Q: What does HSE06 on r²SCAN+rVV10 geometries give for centrosymmetric orthorhombic (Pbcn) HfO2 with Ti dopants on 12.5% of the metal sites (epitaxial constraint: polar phase (001), biaxial strain -2%, orientation of lowest energy for this phase, 1 SQS, Hf28Ti4O64) (remark: not checked against measurements)?
A: The energy relative to the polar Pca21 film is -90.4 meV per formula unit.

Q: What does PBEsol give for polar orthorhombic (Pca21) HfO2 with Sc on 6.25% of the cation sites and compensating vacancies on 1.56% of the O sites (clamped to the polar phase's (111) plane at -3% biaxial strain, in its own lowest orientation, one quasi-random Hf30Sc2O63 cell) (remark: not checked against measurements)?
A: The energy relative to the polar Pca21 film is -1.6 meV per formula unit.